crystal & space group & case & method & work function φ [eV] \\
\hline
Ti5AlPb2 & I4/mcm & (101) surface, 4.6 Å film & HSE06 & 3.98 \\
VHfTaC3 & I4mm & (110) surface, 4.4 Å film & HSE06 & 3.26 \\
rhombohedral IrRh$_2$Pt (11-20) surface & R-3m & 5.4 Å film & PBEsol & 5.05 \\
orthorhombic TiNi$_2$Cu (100) surface & Pmmn & 8.3 Å film & HSE12s & 4.40 \\